DFT results

Crystal	Space group	System	Method	Remark	Spin-up minus spin-down electron count in the atom's Voronoi cell [electrons]
diamond cubic Si	Fd-3m	Ge on Si's site next to Zn on Si's site, charge +1, spin 3/2, about C3v symmetry, nucleus: Si with 4 Si at 2.35 to 2.36 Å, 3.82 Å from the atom with the most spin, mean of 3 alike	r²SCAN on HSE06 geometries	the ground state is unsure; probably depends on the cell's size; sensitive to the k-mesh	0.035